First-principles data

[r2SCAN+rVV10] amorphous LaAlO3 network, reaction La-O + H2 → La-H + H-O of one molecule with one La-O bond, at one 2.79 Å bond picked for a low transition state, with the attacked La bonded to 6 O, and the leaving O to 4 La at angles of 87°, 127° and 130° to the bond, with the molecule beside it, before it reacts (remark: a learned potential made the glass): distance from the attacked La to the leaving O = 2.83 Å, distance from the attacked La to the molecule's attacking H = 3.73 Å, distance from the molecule's attacking H to the transferred H = 0.75 Å, distance from the leaving O to the transferred H = 2.42 Å